{"compound": "Mg3CdTe4", "space_group": "P-43m", "system": "tin incorporated on the tellurium sublattice (SnTe), an ordered alloy", "method": "DD-RSH-CAM", "remark": "spin-orbit coupling matters here, and is left out", "charge-state transition level (+4/+2) referenced to the VBM [eV]": 0.76, "charge-state transition level (+4/+2) under the CBM [eV]": 2.60, "charge-state transition level (+2/0) referenced to the VBM [eV]": 1.30, "charge-state transition level (+2/0) under the CBM [eV]": 2.05, "charge-state transition level (0/-1) referenced to the VBM [eV]": 2.03, "charge-state transition level (0/-1) under the CBM [eV]": 1.32}
{"compound": "rutile GeO2", "space_group": "P42/mnm", "system": "vacancy of O, net spin 1 μB at charge +1 and 0 μB at charge 0", "method": "DD-r2SCAN", "remark": "one charge is never the lowest (negative U)", "charge-state transition level (+1/0) referenced to the VBM [eV]": 3.25, "charge-state transition level (+1/0) under the CBM [eV]": 1.75}
{"compound": "Al7BN8", "space_group": "Cm", "system": "Mn on Al's site, an ordered alloy, on the 4b site with 4 N neighbours at a mean 1.90 Å", "method": "r2SCAN with HSE06 band edges", "remark": "less sure for a partly filled d or f shell; the host's gap may be too narrow; this method missed its lab check", "charge-state transition level (+2/+1) referenced to the VBM [eV]": 1.64, "charge-state transition level (+2/+1) under the CBM [eV]": 3.44, "charge-state transition level (+1/0) referenced to the VBM [eV]": 1.89, "charge-state transition level (+1/0) under the CBM [eV]": 3.20, "charge-state transition level (0/-1) referenced to the VBM [eV]": 2.63, "charge-state transition level (0/-1) under the CBM [eV]": 2.45}
{"compound": "Y3Al5O12 garnet", "system": "palladium incorporated on the yttrium sublattice (PdY)", "method": "r2SCAN with HSE06 band edges", "remark": "less sure for a partly filled d or f shell; an unsure finite-size correction; the carriers may be the host's own; a charge may not be stable; the host's gap may be too narrow", "charge-state transition level (-2/-3) referenced to the VBM [eV]": 5.87, "charge-state transition level (-2/-3) under the CBM [eV]": 0.38}
{"compound": "monoclinic ZrO2", "space_group": "P2_1/c", "system": "interstitial carbon atom (C_i), net spin 0 μB at charge 0 and 1 μB at charge -1, in a metastable form at charge 0", "method": "HISS", "remark": "one charge is never the lowest (negative U); this method missed its lab check", "charge-state transition level (0/-1) referenced to the VBM [eV]": 4.30, "charge-state transition level (0/-1) under the CBM [eV]": 1.83}
{"compound": "ZB GaAs", "system": "pair made of silicon incorporated on the gallium sublattice and an arsenic-site vacancy (SiGa–VAs), in its lowest form at each charge", "method": "r2SCAN", "remark": "the pair may not be bound", "charge-state transition level (+2/0) referenced to the VBM [eV]": 0.31, "pressure dependence of the (+2/0) level above EV, d(ET − EV)/dP [meV/GPa]": -65, "pressure derivative of the (+2/0) level depth below the conduction-band minimum [meV/GPa]": 176}
{"compound": "CaF2", "space_group": "Fm-3m", "system": "interstitial F, net spin 1 μB at charge 0 and 0 μB at charge -1", "method": "HSE06", "charge-state transition level (0/-1) referenced to the VBM [eV]": 1.98, "charge-state transition level (0/-1) under the CBM [eV]": 7.47}
{"compound": "Ni/2H-MoS2 (adatom on a free-standing monolayer, εxx = εyy = +4%)", "method": "rev-vdW-DF2", "remark": "such values missed their lab check", "charge-state transition level (+1/0) referenced to the VBM [eV]": -0.25, "charge-state transition level (+1/0) under the CBM [eV]": 1.15, "Fermi-level position of the +1/0 charge-state transition, with the vacuum level as zero [eV]": -6.19}
{"compound": "cubic Y2O3", "space_group": "Ia-3", "system": "tin incorporated on the yttrium sublattice (SnY), on the Y site with 6 O neighbours at a mean 2.28 Å, net spin 1 μB at charge -2 and 0 μB at charge -3", "method": "HISS", "remark": "one charge is never the lowest (negative U); this method missed its lab check", "charge-state transition level (-2/-3) referenced to the VBM [eV]": 5.97, "charge-state transition level (-2/-3) under the CBM [eV]": 0.45}
{"compound": "CuAu-ordered GaAlAs2", "system": "niobium incorporated on the aluminum sublattice (NbAl), an ordered alloy", "method": "G₀W₀@r2SCAN + r2SCAN relaxation energies", "remark": "less sure for a partly filled d or f shell; a charge may not be stable; not converged with the cell's size; not checked against measurements", "charge-state transition level (+2/+1) referenced to the VBM [eV]": 0.27}
{"compound": "zircon-type HfSiO4", "system": "interstitial palladium atom (Pd_i)", "method": "DD-RSH-CAM", "remark": "a lower state may be missing; less sure for a partly filled d or f shell; this method missed its lab check", "charge-state transition level (+4/+3) referenced to the VBM [eV]": 1.27, "charge-state transition level (+4/+3) under the CBM [eV]": 7.62, "charge-state transition level (+3/+2) referenced to the VBM [eV]": 1.99, "charge-state transition level (+3/+2) under the CBM [eV]": 6.91, "charge-state transition level (+2/+1) referenced to the VBM [eV]": 3.29, "charge-state transition level (+2/+1) under the CBM [eV]": 5.60}
{"compound": "tetragonal SrTiO3", "space_group": "I4/mcm", "system": "Tc on Ti's site, net spin 3 μB at charge 0 and 2 μB at charge -1", "method": "HISS", "remark": "depends on the cell's size; may include a distortion of the host itself; this method missed its lab check", "charge-state transition level (0/-1) referenced to the VBM [eV]": 3.81, "charge-state transition level (0/-1) under the CBM [eV]": 0.24}
{"compound": "cubic La2O3", "space_group": "Ia-3", "system": "interstitial nitrogen atom (N_i)", "method": "DD-RSH-CAM", "remark": "a lower state may be missing; r2SCAN misplaces the host's 4f levels; the host's gap may be too wide; this method missed its lab check", "charge-state transition level (+3/+2) referenced to the VBM [eV]": 1.87, "charge-state transition level (+3/+2) under the CBM [eV]": 4.35, "charge-state transition level (+2/0) referenced to the VBM [eV]": 3.05, "charge-state transition level (+2/0) under the CBM [eV]": 3.17, "charge-state transition level (0/-1) referenced to the VBM [eV]": 3.73, "charge-state transition level (0/-1) under the CBM [eV]": 2.49}
{"compound": "B-Nb2O5", "space_group": "C2/c", "system": "lanthanum incorporated on the niobium sublattice (LaNb)", "method": "r2SCAN with HSE06 band edges", "remark": "less sure for a partly filled d or f shell; the host's gap is unsure", "charge-state transition level (0/-2) referenced to the VBM [eV]": 1.74, "charge-state transition level (0/-2) under the CBM [eV]": 2.32}
{"compound": "MgZn3Se4", "space_group": "P-43m", "system": "Sc on Mg's site, an ordered alloy", "method": "DD-RSH-CAM", "remark": "less sure for a partly filled d or f shell; this method missed its lab check", "charge-state transition level (+1/0) referenced to the VBM [eV]": 3.13, "charge-state transition level (+1/0) under the CBM [eV]": 0.24}
{"compound": "polar orthorhombic HfO2", "space_group": "Pca2_1", "system": "carbon incorporated on the oxygen sublattice (CO), on the O site with 4 Hf neighbours at a mean 2.18 Å, net spin 1 μB at charge +5 and 0 μB at charge +4", "method": "r2SCAN", "remark": "it has rearranged away from the named sites; one charge is never the lowest (negative U); an unsure charge correction; a lower structure may be missing; this method missed its lab check", "charge-state transition level (+5/+4) referenced to the VBM [eV]": 0.83, "charge-state transition level (+5/+4) under the CBM [eV]": 4.11}